DFT (PBE) run on GeSi3O8 (P321), P321 order with 50% unlike pairs finished: energy relative to the ordered P3 structure = 0.049 meV/atom